Simulation summary

We ran r²SCAN on a (001)-oriented surface of orthorhombic Co5Pt6Ni in Immm (11.3 Å film) and found that its electron work function is 5.1 eV.
When the (11-20) surface of NiCu3 in P-6m2 (3.7 Å film) is calculated with r²SCAN (remark: doubtful), the electron work function is 4.5 eV.
We ran AM05 on a (100)-oriented surface of tetragonal HfCuSiAs in P4/nmm (3.6 Å film) and found that its electron work function is 4.6 eV.
When a (100)-oriented surface of tetragonal LaPd5Al2 in I4/mmm (10.4 Å film) is calculated with HSEsol, the electron work function is 4.1 eV.
We ran r²SCAN on the (010) surface of Co4PdNi in Amm2 (7.6 Å film) and found that its electron work function is 4.4 eV.
We ran GGA-PBEsol on a (110)-oriented surface of tetragonal Pd2NiAu in P4/mmm (7.9 Å film) and found that its electron work function is 5.2 eV.
We ran DFT-LDA on a nanosheet of monoclinic Zr2NbTe6 in C2/m (1 layer) and found that its electron work function is 5.0 eV.
We ran r²SCAN on a (11-20)-oriented surface of rhombohedral Pt2NiGe4 in R-3m (5.9 Å film) and found that its electron work function is 4.8 eV.
When a (001)-oriented surface of orthorhombic HfPd8Al2 in Immm (18.2 Å film) is calculated with HSEsol, the electron work function is 4.8 eV.
We ran r²SCAN on a (10-10)-oriented surface of rhombohedral Ca4In3 in R-3 (8.3 Å film) and found that its electron work function is 3.2 eV.
We ran r²SCAN on a (110)-oriented surface of tetragonal La5AgIn4 in P4/mmm (10.4 Å film) and found that its electron work function is 2.8 eV.
We ran HSE on a (110) film of Au3In3Sn2 (about 10 Å thick ({110} on the underlying tetragonal axes), with Ag for the outermost In) and found that its electron work function is 4.3 eV.
When a (110)-oriented surface of tetragonal Ta4NbMo5 in P4/mmm (9.0 Å film) is calculated with r2SCAN+D3(BJ)-ATM+SOC, the electron work function is 4.6 eV.
When a nanosheet of monoclinic MoVSeTe3 in C2/m (2 layers) is calculated with DFT-LDA, the electron work function is 5.1 eV.
When a (10-10)-oriented surface of hexagonal Ta2RuAl3 in P63/mmc (8.8 Å film) is calculated with GGA-PBEsol, the electron work function is 4.1 eV.
When a (100)-oriented surface of monoclinic B5P2AsSb2 in C2 (3.8 Å film) is calculated with SG4 (remark: doubtful), the electron work function is 4.5 eV.
We ran r²SCAN on a (0001)-oriented surface of hexagonal Au3Cu3Ga in P63/m (9.0 Å film) and found that its electron work function is 5.1 eV.
When a (001)-oriented surface of orthorhombic Sc6Ag5Sn in Immm (21.7 Å film) is calculated with r2SCAN+D3(BJ), the electron work function is 3.7 eV.
When a (110)-oriented surface of tetragonal V2MoAu in P4/mmm (6.6 Å film) is calculated with GGA-PBEsol, the electron work function is 4.7 eV.
We ran N12 on a (100)-oriented surface of orthorhombic Zr5FePt2 in Pbam (10.7 Å film) and found that its electron work function is 2.8 eV.
We ran MS-PBEl on a (100)-oriented surface of tetragonal Zr2TaGe2 in P4/mbm (3.5 Å film) and found that its electron work function is 3.8 eV.
When the (101) surface of Ti3Fe2Al in P4/mmm (8.3 Å film) is calculated with r²SCAN, the electron work function is 3.7 eV.
When a (001)-oriented surface of orthorhombic VCoSi in Pnma (6.8 Å film) is calculated with BLYP, the electron work function is 3.8 eV.
When a (10-10) thin film of La2Pd6Al (about 10 Å thick (on the ordered crystal's own axes), with Lu for the outermost La) is calculated with HSE (remark: doubtful), the electron work function is 3.6 eV.